Relaxed structures from a DFT study of these cases:
- P on Si's site with added H near the interface of nitrided SiO2 on 4H-SiC(11-20)
- P on Si's site near the interface of nitrided SiO2 on 4H-SiC(11-20)

They can include metastable forms and reference structures, such as a clean host or a free molecule. Learned potentials proposed many of the starting structures, and made any amorphous part.

A periodic cell (C68H5N12O60PSi106, charge +1, net moment 1 μB), relaxed in r2SCAN:
252
Lattice="10.6618 0 0 0 10.0772 0 0.2082 1.0451 27.3764" pbc="T T T"
Si 2.635 0.176 0.593
C 2.725 2.137 0.559
Si 0.95 2.888 0.63
Si 8.017 0.407 0.722
Si 9.951 5.393 0.676
Si 6.198 7.823 0.708
C 6.303 9.696 0.7
Si 6.269 2.861 0.776
Si 4.588 5.293 0.772
Si 0.934 7.849 0.77
N 7.854 2.158 0.909
N 6.213 4.613 0.896
N 0.876 4.65 0.852
N 4.625 7.045 0.908
N 10.009 7.143 0.901
N 1.005 9.611 0.851
C 0.042 2.136 2.131
C 8.935 4.676 2.123
C 3.618 9.667 2.128
Si 0.075 0.247 2.166
Si 5.375 0.271 2.195
C 5.348 2.154 2.243
Si 3.583 2.752 2.195
Si 8.913 2.785 2.17
C 3.583 4.649 2.218
Si 1.82 5.281 2.198
Si 7.166 5.293 2.192
C 1.874 7.162 2.222
C 7.204 7.18 2.155
Si 3.645 7.761 2.204
Si 8.979 7.807 2.178
C 8.962 9.708 2.158
Si 2.719 0.227 3.705
Si 8.07 0.257 3.729
C 2.695 2.126 3.725
C 8.065 2.159 3.75
Si 0.919 2.76 3.716
C 0.935 4.653 3.748
Si 9.822 5.292 3.72
Si 6.298 7.807 3.73
C 0.939 9.695 3.741
C 6.287 9.699 3.729
Si 6.272 2.775 3.756
C 6.285 4.669 3.758
Si 4.495 5.282 3.755
C 4.517 7.183 3.767
C 9.83 7.192 3.752
Si 0.957 7.803 3.751
Si 0.061 0.249 5.277
Si 5.394 0.248 5.266
C 0.051 2.142 5.275
C 5.382 2.143 5.287
Si 3.6 2.759 5.267
Si 8.94 2.771 5.283
C 3.604 4.649 5.289
C 8.94 4.66 5.274
Si 1.827 5.282 5.279
Si 7.165 5.292 5.283
C 1.841 7.179 5.291
C 7.175 7.186 5.282
Si 3.619 7.806 5.284
Si 8.95 7.81 5.282
C 3.614 9.694 5.265
C 8.945 9.698 5.279
C 2.716 2.142 6.819
C 8.049 2.147 6.829
Si 0.94 2.766 6.81
Si 6.272 2.77 6.814
C 0.942 4.655 6.824
C 6.275 4.66 6.826
Si 4.497 5.285 6.817
Si 9.832 5.29 6.809
C 4.504 7.182 6.831
C 9.835 7.185 6.827
Si 0.95 7.807 6.816
Si 6.28 7.81 6.811
C 0.947 9.695 6.829
C 6.279 9.695 6.814
Si 2.722 10.326 6.807
Si 8.056 10.331 6.813
Si 7.169 5.293 8.347
Si 5.388 10.327 8.34
C 5.381 2.142 8.351
C 10.714 2.144 8.36
Si 3.604 2.765 8.356
Si 8.938 2.768 8.362
C 3.608 4.655 8.361
C 8.941 4.659 8.358
Si 1.831 5.286 8.352
C 1.838 7.181 8.357
C 7.174 7.188 8.364
Si 3.611 7.809 8.352
Si 8.95 7.813 8.354
C 3.61 9.697 8.36
C 8.944 9.699 8.363
Si 10.721 10.328 8.365
C 2.711 2.141 9.909
C 8.044 2.149 9.916
Si 0.934 2.762 9.895
Si 6.265 2.778 9.871
C 0.942 4.654 9.898
C 6.274 4.658 9.882
Si 4.497 5.284 9.887
Si 9.831 5.286 9.889
C 4.512 7.184 9.901
C 9.836 7.183 9.901
Si 0.961 7.807 9.888
Si 6.271 7.817 9.876
C 0.948 9.692 9.924
C 6.279 9.7 9.893
Si 2.721 10.324 9.901
Si 8.059 10.333 9.896
C 10.716 2.136 11.442
C 5.363 2.21 11.401
Si 3.579 2.783 11.444
C 8.945 4.647 11.442
C 3.61 4.665 11.428
Si 7.169 5.215 11.41
Si 1.83 5.279 11.426
C 7.179 7.129 11.423
C 1.863 7.188 11.419
Si 3.643 7.816 11.425
Si 8.989 7.816 11.438
Si 5.376 10.414 11.374
Si 8.942 2.762 11.456
C 3.621 9.708 11.461
C 8.936 9.702 11.451
Si 10.727 10.318 11.474
C 6.289 10.125 12.942
C 2.678 2.161 13.043
C 8.06 2.192 13.043
Si 0.901 2.726 13.013
Si 6.251 2.763 12.978
C 0.938 4.639 12.983
C 6.271 4.641 13.008
Si 4.462 5.23 12.993
Si 9.853 5.282 12.964
C 4.6 7.112 13.011
C 9.898 7.176 12.969
P 6.354 7.411 12.956
Si 1.018 7.81 12.972
Si 2.715 10.354 13.009
Si 8.111 10.389 13.008
H 6.234 8.987 13.143
C 0.959 9.687 13.082
N 7.324 7.012 14.246
N 2.069 7.134 14.217
N 10.597 1.997 14.331
N 5.219 2.26 14.318
N 3.477 4.647 14.325
N 8.993 9.585 14.342
Si 1.883 5.404 14.415
Si 8.941 7.827 14.427
Si 5.339 10.603 14.43
Si 3.616 2.909 14.498
Si 7.26 5.245 14.496
Si 3.641 7.844 14.492
C 3.688 9.713 14.474
Si 9.029 2.766 14.553
C 9.029 4.652 14.56
Si 10.609 10.324 14.577
H 3.157 10.023 15.387
O 6.347 10.118 15.582
O 0.917 5.224 15.732
H 8.43 2.261 15.807
O 6.47 4.856 15.834
O 9.583 7.117 15.755
Si 9.971 5.513 15.939
O 4.234 7.322 15.896
O 3.102 2.53 16.007
O 0.442 9.871 16.082
O 4.152 4.668 17.13
Si 6.411 10.014 17.172
Si 5.736 5.018 17.257
Si 3.317 3.316 17.435
O 9.526 5.052 17.415
Si 4.663 7.583 17.439
O 5.16 9.106 17.628
O 7.796 9.339 17.579
Si 0.543 9.959 17.725
O 6.407 1.414 17.767
O 5.863 6.544 17.753
O 0.408 1.438 18.104
O 1.886 3.587 18.098
O 6.393 3.982 18.292
O 1.971 9.417 18.257
O 3.433 7.317 18.443
O 4.206 2.481 18.508
O 10.089 9.136 18.576
Si 5.814 2.54 18.738
Si 0.933 2.65 19.021
Si 9.858 5.006 19.004
Si 8.533 9.269 19.017
O 0.424 6.022 19.314
Si 2.754 8.486 19.339
O 10.295 3.511 19.435
O 7.887 8.003 19.779
O 8.602 5.476 19.914
O 8.261 10.574 19.945
O 3.961 9.275 20.059
O 6.283 2.288 20.24
O 1.8 2.14 20.276
O 1.786 7.887 20.486
Si 0.655 6.771 20.741
Si 8.424 6.855 20.775
Si 7.204 1.177 20.981
O 9.896 7.394 21.222
Si 4.562 9.753 21.48
O 6.151 10.111 21.468
Si 2.351 1.815 21.75
O 3.746 1.021 21.814
O 1.033 5.695 21.892
O 7.457 6.625 22.036
O 8.054 1.946 22.125
O 1.18 0.953 22.473
O 4.292 8.569 22.545
O 2.655 3.149 22.621
O 9.686 4.098 22.635
O 7.007 4.211 22.932
Si 8.328 3.267 23.037
Si 0.181 5.138 23.161
Si 6.837 5.786 23.296
O 5.302 6.295 23.561
Si 4.939 7.871 23.849
O 10.177 6.351 23.967
O 6.391 8.526 24.059
Si 1.027 10.831 24.072
Si 2.322 3.38 24.189
O 1.208 4.531 24.24
O 10.139 10.713 24.44
O 1.915 9.575 24.526
O 8.588 2.784 24.568
O 7.689 5.974 24.67
O 1.657 2.048 24.819
O 8.888 8.252 25.041
O 7.563 10.52 25.017
O 3.608 3.742 25.083
Si 9.098 6.653 25.11
O 4.013 8.213 25.146
Si 8.899 1.329 25.192
Si 7.434 8.93 25.195
Si 2.855 9.167 25.772
Si 4.048 3.997 26.611
O 9.539 6.124 26.578
O 6.915 8.398 26.626
O 3.396 10.489 26.617
O 9.175 1.319 26.781
O 5.6 3.479 26.828
H 0.411 3.621 26.775
O 4.114 5.625 26.842
O 1.891 8.367 26.801
H 5.973 11.087 27.185

A periodic cell (C68H5N12O60PSi106, charge +1, net moment 1 μB), relaxed in r2SCAN:
252
Lattice="10.6618 0 0 0 10.0772 0 0.2082 1.0451 27.3764" pbc="T T T"
C 2.716 2.138 0.547
Si 2.626 0.178 0.582
Si 0.941 2.887 0.618
Si 8.008 0.406 0.711
Si 9.943 5.393 0.665
Si 6.188 7.823 0.695
C 6.295 9.696 0.689
Si 6.26 2.86 0.765
N 0.867 4.65 0.84
Si 4.579 5.293 0.76
Si 0.926 7.849 0.756
N 0.997 9.612 0.84
N 7.845 2.157 0.897
N 6.203 4.612 0.885
N 4.615 7.044 0.896
N 10.001 7.143 0.889
C 0.034 2.134 2.12
C 8.926 4.674 2.112
C 7.195 7.178 2.142
C 3.61 9.665 2.116
C 8.954 9.707 2.146
Si 0.066 0.246 2.155
Si 5.367 0.27 2.183
C 5.34 2.153 2.232
Si 3.575 2.751 2.184
Si 8.904 2.784 2.159
C 3.574 4.648 2.206
Si 1.811 5.28 2.186
Si 7.157 5.291 2.181
C 1.865 7.16 2.208
Si 3.636 7.76 2.192
Si 8.97 7.806 2.166
Si 2.711 0.225 3.693
Si 8.061 0.254 3.717
C 2.687 2.124 3.715
C 8.056 2.156 3.738
Si 0.911 2.758 3.704
Si 6.264 2.773 3.746
C 0.927 4.65 3.736
C 6.277 4.667 3.748
Si 4.486 5.28 3.744
Si 9.814 5.289 3.709
C 9.821 7.189 3.739
Si 0.948 7.8 3.738
Si 6.289 7.804 3.717
C 0.93 9.693 3.729
C 6.278 9.696 3.717
C 4.508 7.181 3.755
Si 0.053 0.245 5.265
Si 5.386 0.244 5.254
C 0.043 2.139 5.264
C 5.374 2.14 5.278
Si 3.592 2.756 5.257
Si 8.932 2.767 5.271
C 3.596 4.646 5.279
C 8.931 4.656 5.263
Si 1.819 5.278 5.267
Si 7.157 5.288 5.273
C 1.833 7.176 5.277
C 7.167 7.183 5.269
Si 3.611 7.802 5.272
Si 8.941 7.806 5.269
C 3.606 9.691 5.253
C 8.938 9.694 5.266
C 2.71 2.138 6.81
C 8.041 2.142 6.818
Si 0.933 2.761 6.799
Si 6.264 2.766 6.806
C 0.934 4.65 6.812
C 6.267 4.655 6.818
Si 4.489 5.281 6.807
Si 9.823 5.284 6.798
C 4.496 7.178 6.819
C 9.828 7.178 6.812
Si 0.942 7.802 6.803
Si 6.272 7.804 6.799
C 0.94 9.69 6.816
C 6.271 9.691 6.803
Si 2.715 10.322 6.795
Si 8.049 10.325 6.799
C 5.375 2.143 8.347
C 10.709 2.137 8.349
Si 3.597 2.763 8.347
Si 8.932 2.761 8.348
C 8.933 4.65 8.348
Si 1.822 5.281 8.341
Si 7.16 5.281 8.344
C 1.829 7.176 8.344
C 7.167 7.176 8.349
Si 3.603 7.804 8.341
Si 8.942 7.803 8.338
C 3.603 9.693 8.348
C 8.939 9.69 8.348
Si 5.379 10.327 8.327
C 3.599 4.652 8.351
Si 10.716 10.322 8.353
C 2.708 2.14 9.905
C 8.039 2.138 9.899
Si 0.926 2.757 9.887
Si 6.263 2.76 9.876
C 0.933 4.647 9.887
C 6.268 4.656 9.892
Si 4.491 5.281 9.877
Si 9.818 5.273 9.882
C 4.504 7.181 9.889
C 9.826 7.17 9.884
Si 0.952 7.799 9.875
Si 6.267 7.813 9.856
C 0.942 9.687 9.913
C 6.274 9.691 9.867
Si 2.716 10.322 9.889
Si 8.055 10.323 9.878
C 5.382 2.136 11.418
C 10.699 2.133 11.433
Si 8.914 2.743 11.446
Si 3.587 2.762 11.446
C 8.916 4.645 11.438
C 3.619 4.662 11.425
Si 1.828 5.266 11.413
Si 7.142 5.266 11.429
C 1.855 7.176 11.405
C 7.145 7.202 11.442
Si 3.629 7.811 11.414
Si 8.978 7.811 11.415
C 3.607 9.697 11.445
C 8.939 9.693 11.428
Si 5.386 10.315 11.383
Si 10.721 10.314 11.463
Si 9.841 5.281 12.946
C 9.891 7.172 12.944
P 6.326 7.795 12.94
C 6.297 9.623 12.939
C 2.664 2.145 13.031
C 8.008 2.111 13.03
Si 0.886 2.723 13
Si 6.247 2.754 12.969
C 0.929 4.627 12.964
C 6.263 4.647 13.008
Si 4.487 5.271 12.983
C 4.62 7.188 13.005
Si 1.007 7.795 12.957
Si 2.703 10.34 12.996
Si 8.087 10.291 12.994
C 0.95 9.68 13.073
N 5.227 2.117 14.244
N 2.055 7.099 14.197
N 7.285 7.172 14.195
N 10.566 2.012 14.316
N 3.501 4.622 14.296
N 9.012 9.584 14.336
Si 1.889 5.368 14.392
Si 8.947 7.836 14.405
Si 5.344 10.436 14.381
Si 8.979 2.761 14.531
Si 3.641 2.863 14.465
C 8.979 4.674 14.532
Si 7.219 5.368 14.453
Si 3.607 7.828 14.483
C 3.649 9.684 14.472
Si 10.606 10.339 14.569
H 3.143 10.036 15.383
O 6.36 10.079 15.566
O 0.914 5.18 15.7
O 9.611 7.104 15.711
H 8.395 2.271 15.798
O 6.428 5.016 15.804
Si 9.973 5.493 15.908
O 4.203 7.315 15.894
O 3.14 2.513 15.986
O 0.434 9.903 16.081
O 4.12 4.678 17.098
Si 5.694 5.065 17.236
Si 6.377 10.025 17.162
Si 3.307 3.316 17.413
O 9.566 5.017 17.392
Si 4.59 7.612 17.44
H 8.012 6.919 17.508
O 5.11 9.131 17.604
O 7.759 9.372 17.601
O 6.364 1.437 17.722
Si 0.503 9.998 17.726
O 5.756 6.562 17.825
O 0.321 1.471 18.109
O 1.864 3.569 18.056
O 6.386 4.003 18.219
O 1.937 9.506 18.286
O 3.337 7.372 18.418
O 4.195 2.518 18.513
O 10.061 9.145 18.564
Si 5.807 2.573 18.704
Si 0.909 2.668 19.012
Si 9.861 5.037 18.989
Si 8.513 9.298 19.027
O 0.414 6.069 19.301
Si 2.709 8.542 19.344
O 10.305 3.559 19.464
O 7.855 8.053 19.813
O 8.59 5.516 19.877
O 8.265 10.615 19.94
O 3.947 9.296 20.049
O 6.3 2.334 20.201
O 1.791 2.144 20.252
O 1.751 7.941 20.498
Si 0.636 6.805 20.736
Si 8.404 6.876 20.768
Si 7.197 1.218 20.964
O 9.873 7.413 21.223
O 6.137 10.156 21.442
Si 4.553 9.78 21.467
Si 2.333 1.831 21.732
O 3.731 1.042 21.808
O 1.019 5.72 21.88
O 7.44 6.623 22.025
O 8.04 1.974 22.119
O 1.164 0.965 22.454
O 4.294 8.591 22.529
O 2.63 3.167 22.602
O 9.669 4.125 22.632
O 6.988 4.221 22.94
Si 8.316 3.288 23.038
Si 10.833 5.162 23.151
Si 6.822 5.797 23.292
O 5.288 6.31 23.554
Si 4.932 7.889 23.834
O 10.171 6.374 23.96
O 6.387 8.538 24.042
Si 1.013 10.843 24.053
Si 2.307 3.395 24.173
O 1.2 4.552 24.228
O 10.125 10.721 24.422
O 1.903 9.589 24.51
O 8.584 2.797 24.565
O 7.68 5.991 24.661
O 1.638 2.062 24.799
O 8.881 8.268 25.039
O 7.551 10.533 25.008
O 3.595 3.746 25.069
Si 9.089 6.668 25.102
O 4.004 8.229 25.129
Si 8.89 1.338 25.182
Si 7.424 8.942 25.184
Si 2.843 9.178 25.756
Si 4.037 3.998 26.598
O 9.529 6.129 26.567
O 6.898 8.402 26.61
O 3.385 10.497 26.602
O 9.169 1.319 26.77
O 5.589 3.479 26.815
H 0.401 3.621 26.764
O 4.104 5.626 26.829
O 1.882 8.373 26.784
H 5.964 11.087 27.174

A periodic cell (C68H5N12O60PSi106, charge +2), relaxed in r2SCAN:
252
Lattice="10.6618 0 0 0 10.0772 0 0.2082 1.0451 27.3764" pbc="T T T"
Si 2.635 0.177 0.591
C 2.727 2.137 0.56
Si 0.952 2.888 0.628
Si 8.018 0.407 0.719
Si 9.952 5.393 0.675
Si 6.199 7.823 0.707
C 6.304 9.696 0.701
Si 6.271 2.861 0.776
Si 4.59 5.293 0.771
Si 0.934 7.849 0.768
N 7.856 2.157 0.911
N 0.877 4.65 0.855
N 6.213 4.613 0.9
N 4.626 7.044 0.911
N 10.01 7.142 0.904
N 1.006 9.612 0.854
C 0.044 2.136 2.133
C 8.936 4.675 2.126
C 3.619 9.667 2.129
Si 0.075 0.247 2.164
Si 5.376 0.271 2.192
C 5.35 2.154 2.246
Si 3.585 2.752 2.193
Si 8.915 2.785 2.169
C 3.584 4.649 2.22
Si 1.821 5.281 2.196
Si 7.167 5.293 2.192
C 1.874 7.162 2.224
C 7.204 7.179 2.159
Si 3.645 7.761 2.202
Si 8.979 7.807 2.177
C 8.963 9.708 2.159
Si 2.72 0.227 3.701
Si 8.071 0.256 3.725
C 2.697 2.126 3.728
Si 0.921 2.76 3.713
Si 9.823 5.291 3.718
Si 0.957 7.802 3.748
Si 6.298 7.806 3.728
C 0.94 9.694 3.742
C 6.288 9.698 3.731
C 8.066 2.158 3.752
Si 6.274 2.775 3.755
C 0.936 4.652 3.75
C 6.286 4.668 3.763
Si 4.496 5.282 3.753
C 4.518 7.183 3.769
C 9.831 7.191 3.755
Si 0.062 0.248 5.273
Si 5.395 0.247 5.261
C 0.053 2.141 5.278
C 5.384 2.142 5.293
Si 3.602 2.759 5.265
Si 8.942 2.769 5.28
C 3.606 4.648 5.293
C 8.94 4.659 5.278
Si 1.828 5.281 5.276
Si 7.167 5.291 5.283
C 1.842 7.178 5.294
C 7.176 7.185 5.288
Si 3.619 7.805 5.281
Si 8.95 7.809 5.279
C 3.616 9.694 5.267
C 8.947 9.696 5.281
C 2.719 2.141 6.824
C 8.051 2.145 6.833
Si 0.943 2.765 6.807
Si 6.274 2.769 6.814
C 0.943 4.653 6.828
C 6.276 4.658 6.835
Si 4.497 5.284 6.816
Si 9.833 5.287 6.807
C 4.504 7.18 6.835
C 9.836 7.181 6.831
Si 0.95 7.806 6.812
Si 6.279 7.808 6.809
C 0.949 9.693 6.83
C 6.28 9.694 6.817
Si 2.723 10.326 6.801
Si 8.057 10.328 6.806
Si 1.831 5.284 8.35
Si 3.61 7.809 8.347
Si 8.95 7.807 8.349
Si 5.387 10.331 8.332
C 5.384 2.146 8.363
C 10.718 2.141 8.364
Si 3.606 2.767 8.354
Si 8.942 2.764 8.356
C 3.608 4.656 8.367
C 8.942 4.653 8.365
Si 7.17 5.284 8.353
C 1.836 7.18 8.363
C 7.175 7.179 8.373
C 3.612 9.697 8.362
C 8.947 9.693 8.363
Si 10.724 10.326 8.358
C 2.716 2.146 9.919
C 8.048 2.141 9.915
Si 0.935 2.761 9.895
Si 6.272 2.764 9.882
C 0.942 4.651 9.904
C 6.276 4.661 9.91
Si 4.497 5.285 9.886
Si 9.828 5.275 9.89
C 4.511 7.184 9.907
C 9.831 7.173 9.906
Si 0.957 7.804 9.884
Si 6.27 7.819 9.864
C 0.949 9.691 9.927
C 6.283 9.694 9.883
Si 2.721 10.329 9.892
Si 8.064 10.328 9.884
C 5.388 2.143 11.431
C 10.71 2.138 11.449
C 3.628 4.669 11.442
Si 1.835 5.269 11.425
Si 7.153 5.257 11.439
C 1.854 7.18 11.425
Si 3.621 7.822 11.412
Si 8.992 7.822 11.428
C 8.949 9.696 11.444
Si 5.383 10.33 11.378
Si 8.926 2.743 11.454
Si 3.592 2.768 11.454
C 8.926 4.648 11.456
C 7.161 7.199 11.489
C 3.611 9.705 11.457
Si 10.733 10.32 11.47
P 6.275 7.842 12.889
C 6.297 9.639 12.946
C 8.019 2.11 13.047
C 2.677 2.153 13.047
Si 0.901 2.729 13.011
Si 6.254 2.739 12.978
C 0.94 4.633 12.985
C 6.268 4.641 13.02
Si 4.486 5.273 12.995
Si 9.854 5.272 12.959
C 4.613 7.199 13.015
C 9.889 7.167 12.97
Si 1.023 7.802 12.975
Si 2.71 10.349 13.003
Si 8.102 10.297 13
C 0.959 9.685 13.085
N 2.061 7.107 14.228
N 10.588 2.018 14.334
N 5.243 2.118 14.27
N 3.51 4.634 14.318
N 7.252 7.215 14.29
Si 1.892 5.373 14.418
Si 9.039 7.873 14.433
N 9.032 9.6 14.356
Si 5.342 10.441 14.4
Si 8.999 2.743 14.548
Si 3.65 2.869 14.484
C 8.996 4.664 14.549
Si 7.237 5.252 14.468
Si 3.608 7.844 14.505
C 3.647 9.696 14.486
Si 10.64 10.352 14.587
H 6.769 7.539 15.14
H 3.142 10.05 15.396
O 6.36 10.006 15.566
O 0.905 5.199 15.723
H 8.415 2.266 15.818
O 6.445 5.027 15.828
O 9.572 7.108 15.763
Si 9.966 5.494 15.949
O 4.287 7.341 15.885
O 3.153 2.531 16.002
O 0.464 9.886 16.083
O 4.144 4.693 17.129
Si 6.396 10.02 17.175
Si 5.716 5.069 17.276
Si 3.327 3.324 17.437
O 9.512 5.048 17.418
Si 4.626 7.62 17.461
O 5.119 9.147 17.629
O 7.765 9.325 17.591
O 6.403 1.45 17.679
Si 0.535 9.978 17.738
O 5.831 6.589 17.797
O 0.372 1.454 18.102
O 1.885 3.574 18.077
O 6.414 4 18.238
O 1.962 9.463 18.285
O 3.371 7.342 18.415
O 4.229 2.506 18.506
O 10.075 9.128 18.547
Si 5.839 2.557 18.703
Si 0.929 2.655 19.023
Si 9.851 5.014 19.016
Si 8.527 9.26 19.024
O 0.41 6.04 19.31
O 10.299 3.525 19.439
Si 2.73 8.506 19.358
O 7.877 7.997 19.779
O 8.587 5.478 19.914
O 8.271 10.573 19.935
O 3.968 9.251 20.063
O 6.326 2.293 20.19
O 1.804 2.14 20.266
O 1.763 7.902 20.495
Si 0.64 6.777 20.749
Si 8.41 6.852 20.787
Si 7.216 1.182 20.974
O 9.88 7.398 21.226
O 6.152 10.124 21.447
Si 4.567 9.754 21.482
Si 2.352 1.817 21.747
O 3.749 1.025 21.791
O 1.023 5.693 21.887
O 7.44 6.622 22.039
O 8.055 1.953 22.117
O 1.184 0.949 22.465
O 2.656 3.15 22.615
O 9.683 4.1 22.632
O 4.299 8.577 22.55
O 7.001 4.209 22.934
Si 8.326 3.27 23.041
Si 0.178 5.136 23.163
Si 6.828 5.782 23.306
O 5.294 6.294 23.569
Si 4.94 7.872 23.856
O 10.174 6.35 23.966
O 6.395 8.523 24.058
Si 1.028 10.83 24.067
Si 2.325 3.38 24.186
O 1.211 4.532 24.236
O 10.139 10.713 24.432
O 1.916 9.575 24.522
O 8.588 2.782 24.567
O 7.688 5.971 24.674
O 1.659 2.047 24.811
O 8.89 8.251 25.044
O 7.565 10.519 25.018
O 3.609 3.741 25.081
Si 9.097 6.651 25.112
Si 8.901 1.327 25.191
O 4.015 8.216 25.151
Si 7.437 8.929 25.196
Si 2.854 9.168 25.771
Si 4.049 3.997 26.609
O 9.539 6.121 26.58
O 6.916 8.396 26.627
O 3.395 10.49 26.617
O 9.178 1.318 26.78
O 5.601 3.478 26.829
H 0.41 3.62 26.775
O 4.115 5.625 26.843
O 1.891 8.368 26.801
H 5.974 11.087 27.185
